a regular Si-O bond near the interface of amorphous SiO2 on amorphous InGaZnO4 (0.4 Å into the amorphous InGaZnO4 from interface 1, total charge 0, reaction: Si-O + H2 → Si-H + H-O) was studied in HSE06 (remark: one path at one site in one model; not checked against measurements), where its forward barrier height equals 1.71 eV, its reverse barrier equals 1.82 eV and its reaction energy equals -0.12 eV.